| formula | symmetry | case | functional | remark | result |
|---|---|---|---|---|---|
| TiSe$_2$ (titanium(IV) selenide) | - | two-dimensional crystal | PBE+D3(BJ) | - | average DOS within approximately ±0.2 eV of the Fermi level 0.307 states/eV per atom |
| VS2 | - | sheet, two layers, parallel, S over V | DFT (LDA) | - | average DOS within approximately ±0.2 eV of the Fermi level 0.723 states/eV per atom |
| Zn3SSeTe | Cm, monoclinic | - | vdW-DF-cx | doubtful | harmonic mean of the directional hole effective masses 0.246 m_0 |
| Y$_2$ScInN$_4$ | R$\bar{3}$m, rhombohedral | superlattice, 1/1 stacking | PET-MAD-S 1.6 (machine-learned potential) | - | Voigt–Reuss–Hill shear modulus 104.9 GPa; E$_{Hill}$ 260.7 GPa; second-order elastic constant C$_{11}$ 328.6 GPa; second-order elastic constant C$_{12}$ 94.65 GPa; second-order elastic constant C$_{13}$ 83.07 GPa; second-order elastic constant C$_{33}$ 339.3 GPa |
| Ti$_4$CoNiCu$_2$ | P4mm, tetragonal | superlattice, 1/1 stacking | PET-OMat-S (machine-learned potential) | - | Debye temperature from elastic constants 422.7 K |
| Ba$_2$AsPBr$_2$ | Pc, monoclinic | superlattice, 2/2 stacking | WC | doubtful: it includes the strain energy of another functional's geometry | ΔE$_f$ -1.14 eV atom⁻¹ |
| TaS$_2$ (tantalum disulphide) | - | two-dimensional crystal | optB86b-vdW | - | work function Φ 6.06 eV |
| FeNiB$_2$ | Pmn2$_1$, orthorhombic | - | DFT-PBE | - | ΔE$_f$ -0.33 eV atom⁻¹ |
| Ni$_4$SbPAs$_2$ | Pmm2, orthorhombic | superlattice, 2/2 stacking | DFT-PBEsol | - | atomic volume 14.2 Å³ per atom |
| ZrTe2 | - | sheet, two layers, parallel, Te over a deeper Te | DFT-PBE | - | average DOS within approximately ±0.2 eV of the Fermi level 0.313 states/eV per atom |
| ordered NiGe$_{0.5}$Si$_{0.5}$ | P2$_1$, monoclinic | - | MACE-MPA-0 (machine-learned potential) | - | Voigt–Reuss–Hill shear modulus 44.59 GPa; E$_{Hill}$ 122.2 GPa; highest Γ-point phonon frequency of the simulation cell 338.9 cm-1 |
| WNbMo$_2$ | Fm$\bar{3}$m, cubic | - | DFT-r2SCAN | - | computed electronic band gap 0.00 eV |
| ScYInGaN$_4$ | R3m, rhombohedral | superlattice, 1/1 stacking | DFT-PBEsol | - | crystal density 6.562 g cm⁻³; mean nearest-neighbour distance 2.249 angstrom; lattice constant a 3.243 angstrom; c-axis lattice parameter 31.20 angstrom; average distance from In to its 6 nearest neighbors 2.322 angstrom; average distance from Y to its 6 nearest neighbors 2.349 angstrom |
| Hf3CN | R-3 | - | DFT-PBE | - | average DOS within approximately ±0.4 eV of the Fermi level 0.552 states/eV per atom |
| BiSbSeTe2 | - | sheet | optB86b-vdW | doubtful | IP 5.23 eV |
| ordered Cs$_{0.5}$Na$_{0.5}$Au | P4/mmm, tetragonal | - | DFT-PBEsol | - | average DOS within approximately ±0.4 eV of the Fermi level 0.091 states/eV per atom |